Simulation summary

According to DFT-PBEsol, V4AuAlC2 (vanadium gold aluminum carbide) [P-6m2, #187] has a bulk modulus of 201 GPa. At the PET-OMat-S (machine-learned potential) level, LaY2Mn4Sn4 [Immm] shows a bulk modulus of 60 GPa. At the DFT-HSE06 level, CsRbV2N4 [F-43m] shows a bulk modulus of 120 GPa. At the DFT-PBEsol level, LaCuAl3 intermetallic [Fmm2, #42] shows a bulk modulus of 88 GPa. At the DFT-PBEsol level, PdPtNi4B2 (palladium platinum nickel boride) [Amm2, #38] shows a bulk modulus of 243 GPa. According to PET-OMat-S (machine-learned potential), LaCoBC [P4/nmm, #129] has a bulk modulus of 124 GPa. According to DFT-PBEsol, Ge3Si2C [P3m1] has a bulk modulus of 92 GPa. At the MACE-MPA-0+D3(BJ) (machine-learned potential) level, Ca2SCl2 [R-3m, #166] shows a bulk modulus of 24 GPa.